We ran LDA+SOC on a 2D sheet of VMoS3Se and found that its mean density of states in a window of roughly ±0.4 eV centred on E_F is 0.586 states/eV per atom.